Computed values

1. InAuRhY (Pmmm): rev-vdW-DF2 electronic density of states near the Fermi level (within about 0.2 eV) 0.496 states/eV per atom, Fermi velocity averaged over the Fermi surface 5.994 10⁵ m/s
2. PbSnGe2Te6 (P312): hybrid DFT (HSE06) electronic density of states near the Fermi level (within about 0.2 eV) 0.186 states/eV per atom
3. NiPtCo4 (P6/mmm), at 6 GPa: hybrid DFT (HSE06) electronic density of states near the Fermi level (within about 0.2 eV) 0.341 states/eV per atom, spin polarization ratio near the Fermi energy -38.66 %, highest spin moment of any atom 2.219 Bohr magnetons
4. Pt4Pd3Si (I4/mmm): DFT (PBEsol) electronic density of states near the Fermi level (within about 0.2 eV) 1.000 states/eV per atom
5. ZnPd3 (Pm-3m), ε_biax = +0.75% in the (001) plane: LDA (VWN) electronic density of states near the Fermi level (within about 0.2 eV) 1.051 states/eV per atom, Fermi velocity averaged over the Fermi surface 3.518 10⁵ m/s
6. NbInSn (Cmcm): r2SCAN+SOC electronic density of states near the Fermi level (within about 0.2 eV) 0.332 states/eV per atom
7. Zr3Mg (Pmmm), on the lattice of Zr3Zn: DFT (LDA) electronic density of states near the Fermi level (within about 0.2 eV) 0.939 states/eV per atom
8. CrY2N (R-3m), ε_biax = +3% in the (0001) plane: PBEsol+SOC electronic density of states near the Fermi level (within about 0.2 eV) 0.973 states/eV per atom, highest spin moment of any atom 3.786 Bohr magnetons, maximum absolute site-resolved orbital moment m_orb 0.024 Bohr magnetons